DFT results

rhombohedral LuAgMgTe3 (R3m), temperature: 300 / derived from AMSET without the carriers' screening of phonons (r²SCAN's bands fitted to HSE06's, with spin-orbit coupling), and from the phonons' Boltzmann equation (r²SCAN) / dimensionless figure of merit at 600 K, optimised over electron concentration, with the phonon thermal conductivity scaled from 300 K 1.35
tetragonal Tl2InAlTe4 (P4/nbm), temperature: 600, bands: hse06, carriers: electrons, doping: 19 / derived from AMSET without the carriers' screening of phonons (r²SCAN's bands fitted to HSE06's, with spin-orbit coupling), and from the phonons' Boltzmann equation (r²SCAN+rVV10) / dimensionless figure of merit at 600 K, optimised over electron concentration, with the phonon thermal conductivity scaled from 300 K 1.33
Rb2PtSe2 (Immm), temperature: 300 / derived from AMSET without the carriers' screening of phonons (r²SCAN's bands fitted to HSE06's, with spin-orbit coupling), and from the phonons' Boltzmann equation (r²SCAN+rVV10) / dimensionless figure of merit at 600 K, optimised over electron concentration, with the phonon thermal conductivity scaled from 300 K 0.45
monoclinic CuAu2NbTeSe3 (Cm), temperature: 300 / derived from AMSET without the carriers' screening of phonons (r²SCAN's bands fitted to HSE06's, with spin-orbit coupling), and from the phonons' Boltzmann equation (r²SCAN) / dimensionless figure of merit at 600 K, optimised over electron concentration, with the phonon thermal conductivity scaled from 300 K 1.31
monoclinic Au2SbAsTe2 (P21/c), temperature: 300 / derived from AMSET without the carriers' screening of phonons (r²SCAN's bands fitted to HSE06's, with spin-orbit coupling), and from the phonons' Boltzmann equation (r²SCAN+rVV10) / dimensionless figure of merit at 600 K, optimised over electron concentration, with the phonon thermal conductivity scaled from 300 K 2.67
tetragonal Ba2GeP4 (I-42d), temperature: 300 / derived from AMSET without the carriers' screening of phonons (r²SCAN's bands fitted to HSE06's, with spin-orbit coupling), and from the phonons' Boltzmann equation (r²SCAN) / dimensionless figure of merit at 600 K, optimised over electron concentration, with the phonon thermal conductivity scaled from 300 K 0.48
rhombohedral CsNaSn2Sb2 (R-3m) / derived from AMSET without the carriers' screening of phonons (r²SCAN's bands fitted to HSE06's, with spin-orbit coupling), and from the phonons' Boltzmann equation (r²SCAN+rVV10) / dimensionless figure of merit at 600 K, optimised over electron concentration, with the phonon thermal conductivity scaled from 300 K 1.91
monoclinic SbSe (P21/m), temperature: 300 / derived from AMSET without the carriers' screening of phonons (r²SCAN's bands fitted to HSE06's, with spin-orbit coupling), and from the phonons' Boltzmann equation (r²SCAN+rVV10) / dimensionless figure of merit at 600 K, optimised over electron concentration, with the phonon thermal conductivity scaled from 300 K 0.68
monoclinic PbGeS2 (P21/c), temperature: 300 / derived from AMSET without the carriers' screening of phonons (r²SCAN's bands fitted to HSE06's, with spin-orbit coupling), and from the phonons' Boltzmann equation (r²SCAN+rVV10) / dimensionless figure of merit at 600 K, optimised over electron concentration, with the phonon thermal conductivity scaled from 300 K 0.63
monoclinic Ba2YAg5S6 (C2/m) / derived from AMSET without the carriers' screening of phonons (r²SCAN's bands fitted to HSE06's, with spin-orbit coupling), and from the phonons' Boltzmann equation (r²SCAN) / dimensionless figure of merit at 600 K, optimised over electron concentration, with the phonon thermal conductivity scaled from 300 K 0.39
sulvanite-type Cu3TaTe4, temperature: 300 / derived from AMSET without the carriers' screening of phonons (r²SCAN's bands fitted to HSE06's, with spin-orbit coupling), and from the phonons' Boltzmann equation (r²SCAN) / dimensionless figure of merit at 600 K, optimised over electron concentration, with the phonon thermal conductivity scaled from 300 K 0.87
triclinic YScTe2Se2 (P-1), temperature: 600, bands: hse06, carriers: electrons, doping: 19 / derived from AMSET without the carriers' screening of phonons (r²SCAN's bands fitted to HSE06's, with spin-orbit coupling), and from the phonons' Boltzmann equation (r²SCAN) / dimensionless figure of merit at 600 K, optimised over electron concentration, with the phonon thermal conductivity scaled from 300 K 1.84